DFT results

With r²SCAN, we obtain for a Zn atom (neighbours O at 1.94, 2.03 and 2.07 Å; H at 1.72 and 1.77 Å; nearest metal Zn at 2.82 Å; 1.72 Å from the defect) at an O vacancy holding two H (charge +1; as two H on metals; the missing O was bonded to 4 In and 1 Zn; nearest metals Zn at 1.9 Å, In at 2.4 Å, In at 2.6 Å, In at 2.8 Å and In at 2.8 Å) in amorphous indium-zinc oxide (5:1 In:Zn) (remark: a learned potential made the glass; the structure isn't a minimum in HSE06; the isotropic part lacks core polarization; this form is never the stable one in HSE06) a contact hyperfine coupling to the Zn-67 nucleus of -56.4 MHz, a ⁶⁷Zn hyperfine tensor eigenvalue closest to zero of -42.5 MHz, an intermediate-magnitude principal component of the zinc-67 hyperfine interaction of -57.8 MHz and a largest-magnitude principal value of the ⁶⁷Zn hyperfine tensor of -68.9 MHz.
With rev-vdW-DF2, we obtain for IrAl(110) slab with Al/Ir termination and a CH3CH(CH2)CH3 adsorbate layer (surface cell area 1.02 nm²) an electron work function at a surface coverage of 3.9 nm⁻² of 4.24 eV, a Δq_Bader per adsorbate (mean, negative for electron gain) at 3.9 nm⁻² of -0.20 e, an electron work function at a surface coverage of 4.9 nm⁻² of 4.15 eV, a Δq_Bader per adsorbate (mean, negative for electron gain) at 4.9 nm⁻² of -0.23 e, an electron work function at a surface coverage of 5.9 nm⁻² of 4.13 eV and a Δq_Bader per adsorbate (mean, negative for electron gain) at 5.9 nm⁻² of -0.24 e.
Calculations on the reaction O-SiH2(NEt2)* + NH2 → O-SiH(NEt2)* + NH3 (hydrogen abstraction by a radical; following O-H* + SiH2(NEt2)2 → O-SiH2(NEt2)* + HNEt2; the grafted Si is bonded to one O of the surface) on hydroxylated α-cristobalite SiO2(101) (single silanols, 4.9 OH/nm²) (1.63 nm² supercell) with rev-vdW-DF2//r2SCAN+rVV10 (remark: not checked against measurements; depends by tenths of an eV on whether the radical is hydrogen-bonded; depends on whether the radical takes a hydrogen bond) yield a barrier height ΔE‡ referenced to the adsorbed reactant state of -0.05 eV, a TS energy relative to isolated reactants of -0.43 eV, a reverse activation energy relative to the adsorbed products of 1.01 eV and an overall energy barrier including desorption (largest rise from any state to a subsequent one) of 0.53 eV.
With ωB97M-V//ωB97X-D3(BJ), we obtain for the gas-phase DEA reaction GeClI + e⁻ → GeCl + I⁻ (remark: not checked against measurements) a 0 K thermochemical threshold energy of -0.28 eV.
Calculations on interstitial H in non-crystalline Ga-Zn oxide of metal ratio Ga:Zn = 2:1 (sample average) with HISS + transition-state theory with r2SCAN prefactors (remark: a learned potential made the glass; the activation energy is too high, to judge by measurements) yield a log10 of the effective defect diffusivity in cm²/s at 100 °C, Fermi level at the conduction band minimum, including trapping at charge -1 of -26.2, a log10 of the effective defect diffusivity in cm²/s at 200 °C, Fermi level at the conduction band minimum, including trapping at charge -1 of -20.9, a log10 of the effective defect diffusivity in cm²/s at 300 °C, Fermi level at the conduction band minimum, including trapping at charge -1 of -17.4 and a log10 of the effective defect diffusivity in cm²/s at 400 °C, Fermi level at the conduction band minimum, including trapping at charge -1 of -14.9.
Calculations on the reaction O(surface) + F2(g) → 2 F(surface) + 1/2 O2(g) on reconstructed, F-bearing fluorinated monoclinic ZrO2(-111) after substitution of F for O (1.5 O sites per nm², 2 F per site) (1.33 nm² surface cell) with rev-vdW-DF2//r2SCAN+rVV10 (remark: not checked against measurements; a rebuilt layer, which a real surface needn't reach) yield a mean differential reaction energy over the range from zero to this coverage of -4.17 eV.
Calculations on polar orthorhombic (Pca21) Hf0.5Zr0.5O2 with Lu on 18.8% of the cation sites and compensating vacancies on 4.69% of the O sites (stress-free, one quasi-random Hf13Zr13Lu6O61 cell) with r2SCAN+rVV10 (remark: the polar phase is strongly distorted) yield a mean net Bader charge of Lu of 2.22 e, a mean net Bader charge of Hf of 2.72 e, a mean net Bader charge of Zr of 2.68 e and a mean net Bader charge of O of -1.37 e.
With r2SCAN+rVV10//rev-vdW-DF2, we obtain for the dissociation of adsorbed MoO2Br into adsorbed MoOBr and O on Mo(111) (remark: this method puts whole depositions too far uphill) a reaction energy E_rxn, non-interacting separate adsorbates of 0.39 eV.
Calculations on the reaction Zr* + 4 F* + HCl(g) → Zr vacancy + ZrF3Cl(g) + HF(g) at a top Zr atom (originally bonded to 6 F) on non-crystalline ZrF4 (1.39 nm² surface cell) with RPBE//r2SCAN+rVV10 (remark: r2SCAN+rVV10 missed its lab check on which materials etch; one site of one small amorphous model) yield an energy change of the overall reaction per etched atom of 1.57 eV.
With PBEsol + Boltzmann transport, we obtain for hcp Ru(11-20) with one adsorbed H atom per cell (80 Å² surface cell) (remark: the same calculation in r2SCAN missed its lab check) a 1 - p (0 for a specular surface) of 0.669, a direction-averaged (ρ − ρ_bulk)·d per surface of a thick film of 5.17 μΩ cm nm, a Δρ·d per surface, thick-film limit, I ∥ [0001] of 2.74 μΩ cm nm, a Δρ·d per surface, thick-film limit, I ∥ [1-100] of 7.62 μΩ cm nm, a σ_diff per defect of 4.1 Å² and an increase in ρt over the clean surface, normalized to 1 defect per nm² of 0.32 μΩ cm nm.
With rev-vdW-DF2, we obtain for the elementary step SiCl3I* + * → SiCl3* + I* on tetragonal WSi2(112) with Si termination (remark: this method missed its lab check) a forward activation barrier from the adsorbed reactant of 0.32 eV and a transition-state level on the energy profile, with the gas-phase reactant as zero of -0.20 eV.
With LAK on r2SCAN geometries, we obtain for an In atom (bonded to 4 O; 3.44 Å from the defect) at an O vacancy holding one H (charge -1; as H on metal; the missing O was bonded to 3 In and 1 Zn; nearest metals Zn at 1.8 Å, In at 2.2 Å, In at 2.7 Å, In at 2.8 Å and In at 3.4 Å) in a-InGaZnO (In:Ga:Zn = 2:1:1) (remark: such values missed their lab check, which had only other elements; a learned potential made the glass; it may ionize in a larger cell; metals trap two of the electrons, and in HSE06 such forms are almost never as stable as charge +1) a ¹¹⁵In quadrupolar coupling constant C_Q of -299 MHz.
Calculations on the reaction O-H* + TaCl5 → O-TaCl4* + HCl (first ligand exchange) on hydroxylated m-HfO2(-111) (2.3 terminal OH nm⁻², 2.3 bridging OH nm⁻²) (1.31 nm² surface cell) with transition-state theory on ωB97M-V//r2SCAN+rVV10 (remark: r2SCAN+rVV10 missed its lab check on barriers; other bonds change too; the products lie above the transition state; the saddle may be that of another motion) yield a log10 of the surface reaction rate constant in s⁻¹, starting from the adsorbed state, at 100 °C of -1.3, a log10 of the surface reaction rate constant in s⁻¹, starting from the adsorbed state, at 200 °C of 1.8, a log10 of the surface reaction rate constant in s⁻¹, starting from the adsorbed state, at 300 °C of 3.8 and a log10 of the surface reaction rate constant in s⁻¹, starting from the adsorbed state, at 400 °C of 5.3.
Calculations on layered hexagonal ZnO alloyed with Mg (16.7% of the cation sublattice), flat layers imposed (lattice-matched in plane to wurtzite (0001), biaxially strained by -1%, one SQS supercell (Zn40Mg8O48)) with LDA (remark: not checked against measurements) yield an energy relative to the wz film of 296.2 meV per formula unit.
With optB88-vdW//rev-vdW-DF2, we obtain for the reaction Rh(C2H4)2(acac)(g) → Rh(s) + 7/2 C2H4(g) + 2 CO(g) + 1/2 H2(g) (acac: acetylacetonate) (remark: this method missed its lab check, putting depositions too far uphill) a ZPE-uncorrected reaction energy (electronic energies only) of 3.53 eV, a ΔG at 200 °C with each gas at 1 bar of -0.63 eV, a ΔG at 300 °C with each gas at 1 bar of -1.40 eV and a ΔG at 400 °C with each gas at 1 bar of -2.16 eV.
Calculations on the reaction O-H* + AlMe3 → O-AlMe2* + CH4 (AlMe3 = trimethylaluminium) at a full inhibitor layer of bis(dimethylamino)dimethylsilane (bound by SiMe2(NMe2)2 + H* → SiC4H12N* + C2H7N; 1.8 per nm²), less one molecule per cell, on amorphous Al2O3 with 7.2 OH/nm² (in-plane cell area 1.11 nm², pressure of the gas 10 Pa) with transition-state theory on rev-vdW-DF2//r2SCAN+rVV10 (remark: not checked against measurements; one patch of a glass that a learned potential made; the slab has a lower form; with estimated vibrations) yield a kB T² d ln k/dT for the reaction from the adsorbed state at 250 °C of 0.74 eV, a decadic logarithm of the rate coefficient in s⁻¹ for reaction out of the adsorbed state at 250 °C of 6.0, a log10(k_rev/s⁻¹) at 250 °C of -6.9, an EA (Arrhenius) for volatile product desorption at 250 °C of 0.13 eV, a log10 of the rate coefficient for desorption of the gaseous product in s⁻¹ at 250 °C of 11.9 and a log10 of the fraction of impinging molecules that react at 250 °C of 0.0.
Calculations on the gas-phase reaction BH2(iBu) → BH + isobutane with PBE0-D3(BJ) (remark: not checked against measurements) yield a reaction enthalpy at 298 K of 375.7 kJ mol⁻¹ and a reaction entropy ΔSr (298 K, 1 bar) of 123 J/(mol K).
Calculations on the gas-phase dissociative electron attachment e⁻ + SiFBr3 → SiBr3 + F⁻ with B2GP-PLYP-D3(BJ)//ωB97X-D3(BJ) (remark: not checked against measurements) yield a 0 K thermochemical threshold energy of 2.96 eV.
Calculations on H trapped at a vacancy of Rh in RhSi (Pnma, #62) (hydrogen with 1 Rh and 1 Si in its coordination shell) with RPBE on rescaled r2SCAN geometries (remark: not checked against measurements) yield an interstitial H–vacancy binding energy without zero-point correction (positive = attractive) of 0.48 eV and an Eb(H–vacancy) for interstitial H (positive = bound, incl. r²SCAN ZPE) of 0.44 eV.
Calculations on the scandium–hydrogen complex (Sc_Al–H_i) in AlN (charge +1, Cs symmetry, local vibrational mode: the 3rd highest of 3, a bend or wag of H across its bond to N) with HSE06 at r2SCAN's lattice yield a harmonic vibrational frequency of 991 cm^-1.
With LDA, we obtain for tetragonal (P42/nmc) Hf0.75Zr0.25O2 with uncompensated vacancies on 6.25% of the O sites (stress-free, one quasi-random Hf24Zr8O60 cell) (remark: not checked against measurements) a minimum pseudocubic lattice parameter of 5.008 angstrom, an intermediate pseudocubic lattice parameter of 5.009 angstrom and a long-axis lattice parameter of the pseudocubic cell of 5.088 angstrom.
Calculations on an O atom (bonded to 2 In, 1 Ga and 1 Zn at 1.94 to 2.27 Å) in low-density a-InGaZnO4 (ρ = 4.75 g/cm³) (pristine, quenched model 7) with r²SCAN (remark: such values missed their lab check; a learned potential made the glass; the sign means little, as η is near 1) yield a C_Q(¹⁷O) of 2.55 MHz and an electric field gradient asymmetry parameter of 0.94.
With optB88-vdW//PBE0-D3(BJ), we obtain for the gas-phase reaction Al(N(CH3)2)2(EtCp) → Al(cyclo[C(CH2)CHCHCHCH])(N(CH3)2)2 + CH3 (remark: not checked against measurements) a reaction enthalpy at 298 K of 286.9 kJ mol⁻¹.
With r²SCAN, we obtain for an O atom (bonded to 1 In and 2 Zn; 3.52 Å from the defect) at an O vacancy (charge 0; the missing O was bonded to 2 In and 2 Zn; nearest metals In at 2.0 Å, Zn at 2.0 Å, Zn at 2.1 Å, In at 2.4 Å and Zn at 3.4 Å) in amorphous indium-zinc oxide (1:2 In:Zn) (remark: such values missed their lab check; a learned potential made the glass; it may ionize in a larger cell) a C_Q(¹⁷O) of 4.81 MHz and an electric field gradient asymmetry parameter of 0.42.